Simulation summary

| Crystal | Space group | Functional | Remark | Result |
|---|---|---|---|---|
| hcp Re | P63/mmc | r²SCAN | doubtful | mean carrier speed at the Fermi energy 5.340 10⁵ m/s |
| AuAlSn2 | P-3m1, no. 164 | GGA-PBE | doubtful | mean carrier speed at the Fermi energy 7.561 10⁵ m/s |
| In2NAs | R3m | r²SCAN | doubtful | mean carrier speed at the Fermi energy 4.025 10⁵ m/s |
| barium monosilicide | Cmcm, no. 63 | optB88-vdW | doubtful | mean carrier speed at the Fermi energy 2.892 10⁵ m/s |
| Ag | Fm-3m | GGA-PBE | - | mean carrier speed at the Fermi energy 13.88 10⁵ m/s |
| InGaBi2 | P-4m2, no. 115 | LDA | - | mean carrier speed at the Fermi energy 6.701 10⁵ m/s |
| Ag2GaSn | P-6m2, no. 187 | r²SCAN | doubtful | mean carrier speed at the Fermi energy 9.695 10⁵ m/s |
| AuCuSnBi | P3m1 | r²SCAN | doubtful | mean carrier speed at the Fermi energy 8.260 10⁵ m/s |
| W3Mo | Cmmm | LDA | doubtful | mean carrier speed at the Fermi energy 7.435 10⁵ m/s |
| MgSn | Pmmn | GGA-PBE | doubtful | mean carrier speed at the Fermi energy 9.010 10⁵ m/s |
| Fe2Co | Fmmm, no. 69 | GGA-PBEsol | - | mean carrier speed at the Fermi energy 3.550 10⁵ m/s; spin polarisation in the vicinity of the Fermi level -31.67 %; maximum local spin moment 2.449 μ_B |
| 1T-platinum ditelluride | - | PBE+D3(BJ)-ATM | doubtful | mean carrier speed at the Fermi energy 5.344 10⁵ m/s |
| BaSn | Cmcm, no. 63 | GGA-PBE | doubtful | mean carrier speed at the Fermi energy 3.141 10⁵ m/s |
| indium bismuthide | P4/nmm, no. 129 | GGA-PBE | - | mean carrier speed at the Fermi energy 6.464 10⁵ m/s |
| delafossite PdCoO2 | R-3m | GGA-PBEsol | - | mean carrier speed at the Fermi energy 5.529 10⁵ m/s |
| NiCu | Pm-3m | optB88-vdW | - | mean carrier speed at the Fermi energy 2.104 10⁵ m/s; maximum local spin moment 0.153 μ_B |
| PdAu | P4/nmm, no. 129 | r²SCAN | - | mean carrier speed at the Fermi energy 4.212 10⁵ m/s |
| InGaNAs | R3m, no. 160 | PBE+D3(BJ) | doubtful | mean carrier speed at the Fermi energy 3.713 10⁵ m/s |
| SiTiN2 | R-3m, no. 166 | GGA-PBE | doubtful | mean carrier speed at the Fermi energy 3.560 10⁵ m/s |
| ZrN | P63/mmc | LDA | doubtful | mean carrier speed at the Fermi energy 4.864 10⁵ m/s |
| TiCd | P4/nmm, no. 129 | r²SCAN | doubtful | mean carrier speed at the Fermi energy 3.946 10⁵ m/s |
| hcp magnesium metal | P6_3/mmc, no. 194 | GGA-PBE | doubtful | mean carrier speed at the Fermi energy 9.207 10⁵ m/s |
| nickel hydride | Fm-3m, no. 225 | revPBE | - | mean carrier speed at the Fermi energy 3.823 10⁵ m/s |
| In2CO | R3m, no. 160 | WC | doubtful | mean carrier speed at the Fermi energy 3.703 10⁵ m/s |